Simulation summary

Compound  Space group  System  Method  Result
La3As2P  P-3m1, no. 164  -  MACE-MPA-0 (machine-learned potential)  E_f -1.58 eV per atom
Lu2PbI2  R-3m, no. 166  -  rVV10  bulk modulus B0 26 GPa
BaNiZnAs2  I-4m2  -  r²SCAN  E_f -0.70 eV per atom
CaPtSiN  P4/nmm, no. 129  -  HSE  wavenumber of the lowest-lying optical phonon at the Brillouin zone centre (negative if imaginary) 78.73 1/cm
MgZnO2  P-6m2, no. 187  P = 1.5 GPa  PET-OMat-S (machine-learned potential)  volume 11.5 Å^3/atom
Ga5P3Sb2  R3m, no. 160  +1.6% axial strain in the [11-20] direction  GGA-PBEsol  calculated E_gap 0.00 eV
NaCuF2  P63/mmc, no. 194  -  HSE  calculated Eg^dir 2.339 eV
AgCuO2  Pmmm, no. 47  -  OFR2  density of states within about 0.2 eV of the Fermi energy 0.499 states/eV per atom; average Fermi velocity 3.132 10⁵ m/s
PbTa2O6  C2/m, no. 12  -  GGA-PBEsol  hole effective mass (harmonic mean over directions) 0.718 m₀; Hill shear modulus 47.48 GPa; Young's modulus E in the Hill approximation 122.9 GPa; max. Γ phonon freq. (computed cell) 820.6 1/cm; Poisson's ratio (Voigt–Reuss–Hill average) 0.294; speed of sound (longitudinal, polycrystalline) 4.422 km s⁻¹
Y3Au3Ag3Al2Ga  Imm2, no. 44  -  vdW-DF-C09  density of states within about 0.4 eV of the Fermi energy 0.390 states/eV per atom
InAlO3  R3c, no. 161  -  r²SCAN  C13 93.63 GPa; C33 266.5 GPa; C44 100.1 GPa; Poisson's ratio (Voigt–Reuss–Hill average) 0.259; speed of sound (longitudinal, polycrystalline) 7.370 km s⁻¹; polycrystalline transverse sound velocity 4.204 km s⁻¹
Sc3C2  P-3m1, no. 164  -  LDA  E_f -0.51 eV per atom